Formula & Symmetry & Method & Remark & Result \\
\hline
NbS$_{2}$/monolayer Sb$_{2}$Te$_{3}$ junction & - & r2SCAN+rVV10 & - & unrelaxed work of separation 0.348 J/m²; spacing 3.21 Å; work function of the contact 6.29 eV; change of vacuum level on adding the sheet -1.26 eV \\
cubic SrTiO$_{3}$(110) covered by rhombohedral KLuS$_{2}$(10-14) & - & r2SCAN+rVV10 with HSE06 band edges & - & valence offset (film less substrate) 2.09 eV; conduction offset (film less substrate) 2.03 eV \\
wurtz-stannite Cu$_{2}$HgSiSe$_{4}$(010)/orthorhombic AgCuS(100) interface & - & r2SCAN+rVV10 & - & work of separation 0.473 J/m²; shortest distance across 2.30 Å; interface dipole -0.234 eV \\
cubic SrHg(110) contact to tetragonal Ba$_{2}$ZnN$_{2}$(001) & - & r2SCAN+rVV10 with HSE06 band edges & this method failed a lab check: a barrier's change between two metals on one substrate & electron barrier 0.121 eV; hole barrier 1.06 eV \\
P4/mmm FePt(101) on R-3m Sr3P2O8(0001) & - & r2SCAN+rVV10 & - & shortest distance across 2.37 Å; interface dipole 3.68 eV \\
cubic BaS(100)/cubic Na$_{2}$S(110) interface & - & r2SCAN+rVV10 & - & work of separation 0.718 J/m²; shortest distance across 2.86 Å; interface dipole -0.471 eV \\
P6/mmm TaB2(10-11) on P-62m TaN(11-20) & - & r2SCAN+rVV10 & - & shortest distance across 1.51 Å \\
BiCuOTe & P4/nmm & r2SCAN meta-GGA & - & energy of formation -0.6 eV per atom \\